Simulation summary

At the r2SCAN level, Ca3HfTa3N8 (R-3m, #166) shows an absorption of a small sphere in water (400 to 700 nm) of 3.7 μm²/μm³ and an absorption of a small sphere in water (700 to 1350 nm) of 14 μm²/μm³. At the r2SCAN level, LaPtAuIn (F-43m, #216) shows an absorption of a small sphere in water (400 to 700 nm) of 27 μm²/μm³ and an absorption of a small sphere in water (700 to 1350 nm) of 3.2 μm²/μm³. According to r2SCAN, Sc2TeS (P6_3/mmc, #194) has an absorption of a small sphere in water (400 to 700 nm) of 26 μm²/μm³ and an absorption of a small sphere in water (700 to 1350 nm) of 8.1 μm²/μm³. At the r²SCAN+rVV10 level, As2Te (P-3m1, #164) shows an absorption of a small sphere in water (400 to 700 nm) of 6.5 μm²/μm³ and an absorption of a small sphere in water (700 to 1350 nm) of 1.9 μm²/μm³. At the r2SCAN level, Zr4AgAuC2 (Amm2, #38) shows an absorption of a small sphere in water (400 to 700 nm) of 17 μm²/μm³ and an absorption of a small sphere in water (700 to 1350 nm) of 6.2 μm²/μm³. At the r2SCAN level, Zr3Pt2In3 (P-62m, #189) shows an absorption of a small sphere in water (400 to 700 nm) of 14 μm²/μm³ and an absorption of a small sphere in water (700 to 1350 nm) of 3.6 μm²/μm³. At the r2SCAN level, Mg3Ag12Al (P4/mmm, #123) shows an absorption of a small sphere in water (400 to 700 nm) of 28 μm²/μm³ and an absorption of a small sphere in water (700 to 1350 nm) of 0.59 μm²/μm³. At the r2SCAN level, V6IrAs (Pm-3, #200) shows an absorption of a small sphere in water (400 to 700 nm) of 9.5 μm²/μm³ and an absorption of a small sphere in water (700 to 1350 nm) of 2.4 μm²/μm³. According to r2SCAN, SrCo4Ge6 (I-42m, #121) has an absorption of a small sphere in water (400 to 700 nm) of 9.4 μm²/μm³ and an absorption of a small sphere in water (700 to 1350 nm) of 2.3 μm²/μm³. At the r2SCAN level, Nb2PtSn (P4/mmm, #123) shows an absorption of a small sphere in water (400 to 700 nm) of 17 μm²/μm³ and an absorption of a small sphere in water (700 to 1350 nm) of 4.3 μm²/μm³. According to r2SCAN, HfRuSn (Pnma) has an absorption of a small sphere in water (400 to 700 nm) of 12 μm²/μm³ and an absorption of a small sphere in water (700 to 1350 nm) of 3.7 μm²/μm³. At the r2SCAN level, Mg6PtAu5 (Immm, #71) shows an absorption of a small sphere in water (400 to 700 nm) of 10 μm²/μm³ and an absorption of a small sphere in water (700 to 1350 nm) of 2.3 μm²/μm³.